[hybrid DFT (HSE06)] (110)-oriented Hf2Nb2CN3 surface (P2/m, no. 10), film thickness 10.7 Å (remark: doubtful: it includes the strain energy of another functional's geometry): surface formation energy = 2.10 J m⁻²
[hybrid DFT (HSE06)] Mg2Cd2Te3Se (C2, no. 5): mh* (harmonic average over directions) = 0.358 m₀, Voigt–Reuss–Hill shear modulus = 14.70 GPa, Hill-averaged Young's modulus = 39.35 GPa, enthalpy of mixing ΔH_mix from the I-42d end members MgCdSe2 and MgCdTe2 = 7.924 meV per atom, ν (Hill average) = 0.339, longitudinal wave velocity of the polycrystalline aggregate = 3.590 km/s